DFT results

Formula & System & Theory & Remark & Energy relative to bulk rutile (P42/mnm) and isolated NH$_{3}$ at 0 K [meV per cation] & Bulk transformation energy from rutile (P42/mnm) to the polymorph from which the slab was cut [meV per cation] \\
\hline
brookite TiO$_{2}$(001) (Pbca, free-standing slab, 6 cation layers) & indexed in a 9.2 × 5.4 × 5.1 Å basis, double-sided NH$_{3}$ adsorption, 2 per side per 50 Å² cell & one-shot HSE06 on r²SCAN+rVV10 orbitals and geometries & not checked against measurements; these methods wrongly put other TiO2 phases below rutile & 76.6 & -42.7 \\